Computed values

| formula | space group | theory | result |
|---|---|---|---|
| monoclinic Lu$_{2}$WO$_{6}$ | No. 13 | r²SCAN+rVV10 | formation energy -3.3 eV/atom |
| tetragonal LaRuIn$_{5}$ | No. 123 | r²SCAN | volume 24 Å³/atom |
| orthorhombic ScNiB$_{2}$ | No. 62 | r²SCAN | formation energy -0.6 eV/atom |
| zincblende BePo | - | r²SCAN+rVV10 | formation energy -0.1 eV/atom |